Calculations on tetragonal CsAuBr3 perovskite with PBEsol yield a directionally averaged hole effective mass (harmonic mean) of 0.137 m_e, a G_VRH of 6.96 GPa, a Young's modulus (Voigt–Reuss–Hill average) of 18.35 GPa, an elastic modulus C11 of 31.76 GPa, an elastic modulus C12 of 20.54 GPa and an elastic modulus C13 of 4.43 GPa.
With LDA, we obtain for GaAlP2 (P-4m2) a directionally averaged hole effective mass (harmonic mean) of 0.270 m_e.
With GLLB-SC, we obtain for O3-NaCoO2 (R-3m) (remark: doubtful) a directionally averaged hole effective mass (harmonic mean) of 3.902 m_e.
With PBEsol, we obtain for calcite-type ScBO3 (at a pressure of 1.5 GPa) a directionally averaged hole effective mass (harmonic mean) of 1.610 m_e.